Calculated properties

Q: What does r2SCAN+rVV10 give for BaTaO2N (space group P4/mmm)?
A: The volume is 13.7 Å³/atom.

Q: What does r2SCAN meta-GGA give for a neutral vacancy on the nitrogen sublattice in BaHf4N6 (space group Cmcm)?
A: The change of the net moment by a vacancy is 0.00 μB.

Task: estimate the r2SCAN, against HSE06's band edges result for a barium atom occupying a lanthanum lattice site in La2NHCl2 (space group Ibam).
Answer: defect's donor level, below the conduction-band bottom 2.15 eV, defect's deepest level, from the nearer band edge 1.87 eV and dopant acceptor level above the valence-band top 1.87 eV

Q: What does r2SCAN meta-GGA give for Sn2WO5 (space group P21/c)?
A: The elongation of the equilibrium shape is 3.13, the flatness of the equilibrium shape is 1.59, the share of the equilibrium shape on its main form of face is 51 %, the mean surface energy of the equilibrium shape is 0.15 J/m² and the formation energy of a 5 nm particle is -1.834 eV per atom.